{"compound": "bare W(110) surface", "system": "HfCl4 adsorbed on a full inhibitor layer of imidazole (bound by imidazole → C3H3N2* + ½ H2; 6.1 per nm²), lateral cell area: 1.48 nm²", "method": "transition-state theory on rev-vdW-DF2//r²SCAN+rVV10", "remark": "not checked against measurements; with estimated vibrations", "Arrhenius activation energy of molecular desorption at 250 °C [eV]": 0.85, "log10 of the first-order rate constant for molecular desorption in s⁻¹ at 150 °C": 8.2, "log10 of the first-order rate constant for molecular desorption in s⁻¹ at 250 °C": 10.1, "log10 of the first-order rate constant for molecular desorption in s⁻¹ at 350 °C": 11.4}
{"compound": "bare TiN(100)", "system": "reaction Ru(tmm)(CO)3 → Ru(tmm)(CO)2* + CO* (Ru(tmm)(CO)3 = tricarbonyl(trimethylenemethane)ruthenium) at a full inhibitor layer of 1,3-dimethylimidazol-2-ylidene (bound by IMe → C5H7N2* + ½ H2; 3.4 per nm²), less one molecule per cell,, 1.78 nm² cell, gas at 10 Pa", "method": "transition-state theory on rev-vdW-DF2//r²SCAN+rVV10", "remark": "not checked against measurements; a higher saddle may lie on the way; an unconfirmed saddle; its electronic state is in doubt; the product can fall back, so it assumes a further step that takes 1 s; with estimated vibrations", "lg(r_net / s⁻¹) per site, competing pathways excluded, T = 150 °C": -13.6, "lg(r_net / s⁻¹) per site, competing pathways excluded, T = 250 °C": -13.3, "lg(r_net / s⁻¹) per site, competing pathways excluded, T = 350 °C": -13.3}
{"compound": "bare Cu(111) surface", "system": "reaction AlEt3 → C6H14Al* + H* (by C-H scission; AlEt3 = triethylaluminium) at a full inhibitor layer of aniline (bound by aniline → C6H6N* + ½ H2; 5.4 per nm²), less one molecule per cell,, 1.48 nm² periodic slab, gas held at 10 Pa", "method": "transition-state theory on r²SCAN+rVV10", "remark": "not checked against measurements; with estimated vibrations", "Arrhenius activation energy of the reaction from the adsorbed state at 250 °C [eV]": 0.95, "log10 of the prefactor of the reaction from the adsorbed state in s⁻¹ at 250 °C": 12.5, "log10(k/s⁻¹) from the adsorbed state at 250 °C": 3.4, "log k_b (base 10, backward reaction, s⁻¹) at 250 °C": 10.1, "log10 of the reaction probability per impingement at T = 250 °C": -8.3}
{"compound": "amorphous SiO2 film surface with an areal OH density of 4.1/nm²", "system": "reaction O-H* + Hf(NMe2)4 → O-Hf(NMe2)3* + HNMe2 (Hf(NMe2)4 = tetrakis(dimethylamido)hafnium) at a full inhibitor layer of octylphosphonic acid (bound by OctPO3H2 + OH* → PC8H18O3* + H2O; 4.1 per nm²), less one molecule per cell,, lateral cell area: 1.45 nm²", "method": "HSE06-D3(BJ)//r²SCAN+rVV10", "remark": "not checked against measurements; an unconfirmed saddle; one patch of a glass that a learned potential made; the reference layer relaxed to a lower form; the slab has a lower form", "energy of the transition state with respect to the separated reactants [eV]": 0.68, "activation energy from the adsorbed state [eV]": 1.50}
{"compound": "amorphous HfO2 film surface with an areal OH density of 6.7/nm²", "system": "reaction O-H* + Ge2H6 → O-GeH3* + GeH4, 1.19 nm² periodic slab, gas held at 10 Pa", "method": "transition-state theory on ωB97M-V//r²SCAN+rVV10", "remark": "r2SCAN+rVV10 missed its lab check on sticking probabilities; a higher saddle may lie on the way; an approximate top, which may be no true saddle; one patch of a glass that a learned potential made", "Arrhenius activation energy of the reaction from the adsorbed state at 250 °C [eV]": 1.05, "log10(k/s⁻¹) from the adsorbed state at 250 °C": 0.7, "log k_b (base 10, backward reaction, s⁻¹) at 250 °C": 1.7, "log10 of the reaction probability per impingement at T = 250 °C": -9.1}
{"compound": "bare Mo(110) surface", "system": "reaction C8H17S* → C8H16 + SH* at a full inhibitor layer of 1-octanethiol (bound by OctSH → C8H17S* + ½ H2; 5.9 per nm²), lateral cell area: 1.54 nm²", "method": "optB88-vdW//r²SCAN+rVV10", "remark": "r2SCAN+rVV10 missed its lab check on layers' densities and losses", "reaction energy before product desorption [eV]": 1.49, "reaction energy ΔE, products fully separated [eV]": 2.59, "by-product desorption energy [eV]": 1.09}
{"compound": "bare Ru(0001) surface", "system": "reaction HfCp(NMe2)3 → Hf(C5H5)(NMe2)2* + NMe2* (HfCp(NMe2)3 = (cyclopentadienyl)tris(dimethylamido)hafnium) at a full inhibitor layer of (dimethylamino)trimethylsilane (bound by SiMe3(NMe2) → SiC5H14N* + ½ H2; 1.9 per nm²), lateral cell area: 1.57 nm²", "method": "rev-vdW-DF2//r²SCAN+rVV10", "remark": "not checked against measurements; from a constrained structure, not a true saddle; the inhibitors move aside, over an unknown barrier", "activation energy from the adsorbed state [eV]": 2.37}
{"compound": "amorphous Si3N4 with 4.3 NH2 and 4.3 NH per nm², carrying the product of N-H* + Ru(cymene)(chd) → N-Ru(cymene)(chd·H)*", "system": "reaction Ru(cymene)(chd·H)* + H2 → Ru(chd·H)(H2)* + cymene (with the co-reactant's H-H bond parted), 1.16 nm² cell", "method": "HSE06-D3(BJ)//r²SCAN+rVV10", "remark": "not checked against measurements; a lower path may exist; crowded by its periodic images; its edge-sharing tetrahedra may be unusually reactive; one patch of a glass that a learned potential made; the reference surface relaxed to a lower form; the saddle covers only part of the step; the slab has a lower form; the surface rearranged as it relaxed", "activation energy from the adsorbed state [eV]": 0.89, "energy of the transition state with respect to the separated reactants [eV]": 0.75}
{"compound": "amorphous MoO3 with 4.1 OH per nm² (a model of molybdenum's native oxide)", "system": "bis(ethylcyclopentadienyl)ruthenium adsorbed on a full inhibitor layer of butylphosphonic acid (bound by BuPO3H2 + OH* → PC4H10O3* + H2O; 3.4 per nm²), 1.46 nm² cell", "method": "r²SCAN+rVV10", "remark": "not checked against measurements; one patch of a glass that a learned potential made", "energy change on adsorption of the intact molecule (negative if bound) [eV]": -0.77}
{"compound": "dimerized Si(100)-(2×1) surface saturated with one H atom per dimer atom", "system": "reaction Hf(OiPr)4 → HfC12H28O4(H)* (in which the surface's Si-H bond parts, with what it took from the surface in brackets; Hf(OiPr)4 = tetraisopropoxohafnium), 2.36 nm² periodic slab, gas held at 10 Pa", "method": "transition-state theory on rev-vdW-DF2//r²SCAN+rVV10", "remark": "this method missed its lab check on sticking probabilities; other bonds change too; the product can fall back, so it assumes a further step that takes 1 s; with estimated vibrations", "lg(r_net / s⁻¹) per site, competing pathways excluded, T = 150 °C": -12.4, "lg(r_net / s⁻¹) per site, competing pathways excluded, T = 250 °C": -13.3, "lg(r_net / s⁻¹) per site, competing pathways excluded, T = 350 °C": -13.8, "lg(r_net / s⁻¹) per site, competing pathways excluded, T = 450 °C": -14.2}
{"compound": "clean c-TaN(100), distorted", "system": "reaction [C6H6N]* + Ta(NMe2)5 → NMe2* + [C6H6N]Ta(NMe2)4* (Ta(NMe2)5 = pentakis(dimethylamido)tantalum) at a full inhibitor layer of aniline (bound by aniline → C6H6N* + ½ H2; 3.9 per nm²), 1.54 nm² periodic slab, gas held at 10 Pa", "method": "transition-state theory on rev-vdW-DF2//r²SCAN+rVV10", "remark": "not checked against measurements; from a constrained structure, not a true saddle; its electronic state is in doubt; the ideal slab's distortion is peculiar to this cell; with estimated vibrations", "log10(k/s⁻¹) from the adsorbed state at 250 °C": -66.2}